Calculated properties

Cs2MnF2Br4 (space group I4/mmm) by GAM -> maximum local spin moment 3.239 μ_B
AuCu2GeTe4 (space group I-42m) by DFT-HSE06 -> density of states within about 0.2 eV of the Fermi energy 0.401 states/eV per atom
RuIr4Ni (space group Amm2), on the lattice of RuCo4Ni by DFT-r2SCAN -> density of states within about 0.2 eV of the Fermi energy 0.937 states/eV per atom
CrCdO2 (space group R-3m) by DFT-PBEsol -> net magnetic moment μ 0.6 μB per atom
monoclinic Pt$_{6}$Sr$_{2}$Si (space group C2/m, monoclinic), +1.5% [100] uniaxial strain by DFT-HSE06 -> volume per atom 19 Å^3/atom
rhombohedral Hg$_{3}$CdS$_{2}$Te$_{2}$ (space group R3m, rhombohedral), -1% [1$\bar{1}$00] uniaxial strain by DFT-r2SCAN -> volume per atom 31 Å^3/atom
Si3CoPt4 (space group C2/m), on the lattice of Fe3CoPt4 by DFT-PBEsol -> density of states within about 0.2 eV of the Fermi energy 0.476 states/eV per atom
monoclinic Sn$_{2}$CoSi$_{2}$ (space group C2/m, monoclinic) by DFT-r2SCAN -> heat of formation 0.2 eV/atom